Simulation summary

crystal	space group	case	theory	remark	result	observed
wurtzite gallium monoarsenide	-	(11-20) slab, t_film = 4.0 Å	r2SCAN	-	ionization energy 5.76 eV	GaAs (F-43m): ionisation energy 5.5 eV (photoemission threshold)
ordered AlSe0.5S0.5	Pmn21, orthorhombic	(100) slab, t_film = 5.6 Å	PBE	-	CBM depth below vacuum 4.41 eV	-
SnSSe	-	neutral tin-site vacancy (next to 2 S and 4 Se) in a sheet, 27-atom host supercell	PBEsol	doubtful	CBM depth below vacuum 5.06 eV	-
AuGaO2	P63/mmc, hexagonal	neutral gallium-site vacancy, 32-atom host supercell	PW91	doubtful	electronic DOS in a window of about ±0.4 eV centered on the Fermi energy 0.367 states/eV per atom	-
Ca2Mg4AsN3	P1, triclinic	-	HSE06	-	computed widest band gap in the vicinity of the Fermi level 0.906 eV; computed HOMO-LUMO energy gap ΔE_HL 0.906 eV	-
rhombohedral tetraaluminium tricarbide	-	neutral interstitial copper, C-rich environment, 28 atoms per supercell	PW91	doubtful: it includes the strain energy of another functional's geometry	energy of formation 3.27 eV	-
MgSiO3	C2/m	(100) surface, 10.4 Å film	PBE+D3(BJ)	-	ionization energy 6.51 eV	-
W2Mo	Fmmm, orthorhombic	(001) slab, t_film = 20.0 Å	PW91	-	γ_surf 3.08 J m-2	-